Q: What does r²SCAN+D3(BJ)-ATM+SOC give for CaRh3SiGe (P-6m2)?
A: The mean atomic volume is 16.4 A^3/atom.